Q: What does r2SCAN give for RuAl (CsCl prototype) with Ru replaced by Sn at the Σ5 [001](310) STGB (GB solute coverage = 1.18 atoms nm⁻²)?
A: The shortest Sn-Al distance is 2.54 Å, the shortest Sn-Ru distance is 2.58 Å, the Bader charge of the Sn solute is -0.03 e and the expansion normal to the boundary, relative to the clean one is 0.09 Å.